First-principles data

gallium(III) arsenide, N_i defect, in its lowest form at each charge / HSE06 hybrid DFT / transition level above valence band (0/-1): 0.92 eV / pressure coefficient of the transition level's height above the valence band (0/-1): -3 meV/GPa / pressure coefficient of the transition level's depth below the conduction band (0/-1): 121 meV/GPa
aluminium nitride, (Ge_Al + V_N) complex, net spin 0 μB at charge +2 and 1 μB at charge +1 / DD-r2SCAN / transition level above valence band (+2/+1): 3.50 eV / transition level below conduction band (+2/+1): 3.14 eV
stibnite Sb2S3 [Pnma], vanadium (V, which isn't a vacancy) on Sb's site, on the 4c site with 5 S neighbours at a mean 2.70 Å / G0W0 from r2SCAN + r2SCAN+rVV10 relaxation energies (remark: less sure for a partly filled d or f shell; not converged with the cell's size; not checked against measurements) / transition level above valence band (+2/+1): 0.66 eV
ordered AlSb0.5As0.5 [P-4m2], Fe_Al defect, an ordered alloy / r2SCAN+rVV10 with HSE06 band edges (remark: spin-orbit coupling matters here, and is left out; less sure for a partly filled d or f shell; this method missed its lab check) / transition level above valence band (0/-1): 0.87 eV / transition level below conduction band (0/-1): 0.46 eV
ordered Mg0.5Zn0.5Se [P-4m2], Ti_i defect, an ordered alloy / r2SCAN+rVV10 with HSE06 band edges (remark: a lower state may be missing; less sure for a partly filled d or f shell; a charge may not be stable; an unsure finite-size correction; the host's gap may be too narrow) / transition level above valence band (+4/+3): 0.26 eV / transition level below conduction band (+4/+3): 2.69 eV
zinc(II) selenide, Cu_Zn defect, net spin 1 μB at charge 0 and 0 μB at charge -1 / HSE06 hybrid DFT / transition level above valence band (0/-1): 0.64 eV / transition level below conduction band (0/-1): 1.78 eV; vs measured: ZnSe (F-43m): defect level above the valence band = 650 meV (for Cu, acceptor), defect level below the conduction band = 1.98 eV (single crystal, for Cu, acceptor, Cu on Zn site, singly negative to neutral)
extra cobalt atom in organosilicate glass (SiCOH) with one methyl group per three Si, mean over cells' lowest sites / DD-PBE0 on r2SCAN geometries (remark: not checked against measurements; the glass is a bond-switching model) / transition level above valence band (+2/+1): 4.60 eV / transition level above valence band (+1/0): 6.34 eV / transition level above valence band (0/-1): 8.12 eV
beta-Si3N4 [P63/m], vacancy of N next to interstitial H, on the N site with 3 Si neighbours at a mean 1.74 Å, net spin 0 μB at charge -2 and 1 μB at charge -3 / DD-r2SCAN / transition level above valence band (-2/-3): 6.23 eV / transition level below conduction band (-2/-3): 0.72 eV